amorphous ternary oxide containing indium and gallium in a mole ratio of 1 to 2, O atom (bonded to 1 In and 2 Ga; 2.97 Å from the defect) at an O vacancy holding two H (charge 0; as two H on metals; the missing O was bonded to 3 Ga; nearest metals Ga at 1.9 Å, Ga at 2.3 Å, Ga at 2.7 Å, Ga at 3.0 Å and Ga at 3.3 Å)
functional: LAK on r²SCAN geometries
remark: such values missed their lab check; a learned potential made the glass; includes a lasting rearrangement of the glass
¹⁷O QCC (C_Q): 3.83 MHz

amorphous ternary oxide containing gallium and zinc in a mole ratio of 5 to 1, O atom (bonded to 3 Ga; to 4 Ga without the defect; 2.93 Å from the defect) at an O vacancy with one H 2.1 Å away (charge -1; as H on metal; the missing O was bonded to 3 Ga; the metals nearest to the vacant site are Ga at 1.5 Å, Ga at 1.7 Å, Ga at 2.5 Å, Ga at 3.5 Å and Zn at 3.5 Å)
functional: DFT-r2SCAN
remark: such values missed their lab check; a learned potential made the glass; metals trap two of the electrons
¹⁷O QCC (C_Q): 3.94 MHz
quadrupolar asymmetry parameter ηQ: 0.26

amorphous ternary oxide containing indium and gallium in a mole ratio of 1 to 5, O atom (bonded to 1 In and 2 Ga; 3.20 Å from the defect) (the higher in coupling of 2 such) at an O vacancy (charge 0; the missing O was bonded to 3 Ga; nearest metals Ga at 1.4 Å, Ga at 1.6 Å, Ga at 2.8 Å, Ga at 3.2 Å and Ga at 3.4 Å)
functional: DFT-r2SCAN
remark: such values missed their lab check; a learned potential made the glass
¹⁷O QCC (C_Q): 5.29 MHz
quadrupolar asymmetry parameter ηQ: 0.21

a-InGaZnO (In:Ga:Zn = 1:4:1), O atom (bonded to 3 Ga; 3.30 Å from the defect) at interstitial H (charge -1; as H on metal; nearest metals Ga at 1.6 Å, Zn at 2.4 Å, Ga at 2.8 Å, Zn at 2.9 Å and Ga at 3.0 Å)
functional: LAK on r²SCAN geometries
remark: such values missed their lab check; a learned potential made the glass; usually not the lowest form at this charge
¹⁷O QCC (C_Q): 4.79 MHz

amorphous ternary oxide containing indium and gallium in a mole ratio of 2 to 1, O atom (bonded to 3 In and 1 Ga; 2.59 Å from the defect) at interstitial H (charge +1; as a hydroxyl; nearest metals In at 2.5 Å, In at 2.5 Å, In at 2.6 Å, In at 2.9 Å and Ga at 3.0 Å)
functional: HSE06 on r²SCAN geometries
remark: such values missed their lab check; a learned potential made the glass
¹⁷O QCC (C_Q): 3.57 MHz

amorphous ternary oxide containing gallium and zinc in a mole ratio of 1 to 5, O atom (bonded to 4 Zn; 3.01 Å from the defect) at an O vacancy holding one H (charge +1; as H on metal; the missing O was bonded to 4 Zn; nearest metals Zn at 1.8 Å, Zn at 1.9 Å, Zn at 2.6 Å, Zn at 2.7 Å and Zn at 3.1 Å)
functional: DFT-r2SCAN
remark: such values missed their lab check; a learned potential made the glass
¹⁷O QCC (C_Q): -1.89 MHz
quadrupolar asymmetry parameter ηQ: 0.69

amorphous In-Ga-Zn oxide (In:Ga:Zn = 2:3:1), O atom (bonded to 2 In, 1 Ga and 1 Zn at 1.89 to 2.32 Å), defect-free, quenched sample 7
functional: LAK on r²SCAN geometries
remark: such values missed their lab check; a learned potential made the glass
¹⁷O QCC (C_Q): 3.19 MHz

amorphous In-Ga-Zn oxide (In:Ga:Zn = 5:1:6), O atom (of a hydroxyl; neighbours Zn at 2.01 Å (which has 4 O), Zn at 2.08 Å (4 O), Zn at 2.14 Å (5 O); H at 0.974 Å; 0.97 Å from the defect) at interstitial H (charge +1; as a hydroxyl; nearest metals Zn at 2.5 Å, Zn at 2.5 Å, Zn at 2.5 Å, Zn at 2.6 Å and Zn at 2.8 Å)
functional: HSE06 on r²SCAN geometries
remark: such values missed their lab check; a learned potential made the glass; includes a lasting rearrangement of the glass
¹⁷O QCC (C_Q): -5.57 MHz
quadrupolar asymmetry parameter ηQ: 0.18

amorphous ternary oxide containing indium and zinc in a mole ratio of 1 to 2, O atom (bonded to 1 In and 3 Zn; 3.06 Å from the defect) at an O vacancy (charge +2; the missing O was bonded to 2 In and 2 Zn; nearest metals Zn at 2.3 Å, Zn at 2.3 Å, In at 2.7 Å, In at 3.0 Å and Zn at 3.0 Å)
functional: HSE06 on r²SCAN geometries
remark: such values missed their lab check; a learned potential made the glass
¹⁷O QCC (C_Q): -1.42 MHz

a-InGaZnO (In:Ga:Zn = 3:2:1), O atom (bonded to 2 In and 1 Ga; 3.78 Å from the defect) at interstitial H (charge +1; as a hydroxyl; nearest metals In at 2.6 Å, In at 2.6 Å, Ga at 2.6 Å, Ga at 2.7 Å and In at 3.0 Å)
functional: HSE06 on r²SCAN geometries
remark: such values missed their lab check; a learned potential made the glass; the sign means little, as η is near 1
¹⁷O QCC (C_Q): -3.73 MHz

amorphous ternary oxide containing gallium and zinc in a mole ratio of 2 to 1, O atom (bonded to 3 Ga; 3.13 Å from the defect) at interstitial H (charge +1; as a hydroxyl; nearest metals Ga at 2.2 Å, Ga at 2.4 Å, Ga at 2.6 Å, Ga at 3.1 Å and Zn at 3.3 Å)
functional: DFT-r2SCAN
remark: such values missed their lab check; a learned potential made the glass
¹⁷O QCC (C_Q): 5.15 MHz
quadrupolar asymmetry parameter ηQ: 0.62

amorphous ternary oxide containing indium and gallium in a mole ratio of 3 to 1, O atom (neighbours In at 2.10 Å (which has 5 O), In at 2.14 Å (5 O), In at 2.18 Å (5 O); 2.86 Å from the defect) at an O vacancy (charge +2; the missing O was bonded to 4 In; nearest metals In at 2.2 Å, In at 2.4 Å, In at 2.7 Å, In at 2.7 Å and In at 3.3 Å)
functional: HSE06 on r²SCAN geometries
remark: such values missed their lab check; a learned potential made the glass; includes a lasting rearrangement of the glass
¹⁷O QCC (C_Q): 5.42 MHz
quadrupolar asymmetry parameter ηQ: 0.38

amorphous ternary oxide containing gallium and zinc in a mole ratio of 1 to 2, O atom (bonded to 2 Ga and 1 Zn; to 1 Ga and 2 Zn without the defect; 3.90 Å from the defect) at an O vacancy (charge +2; the missing O was bonded to 1 Ga and 2 Zn; nearest metals Zn at 1.9 Å, Ga at 2.2 Å, Zn at 2.6 Å, Ga at 3.2 Å and Ga at 3.9 Å)
functional: DFT-r2SCAN
remark: such values missed their lab check; a learned potential made the glass; includes a lasting rearrangement of the glass
¹⁷O QCC (C_Q): 2.67 MHz
quadrupolar asymmetry parameter ηQ: 0.66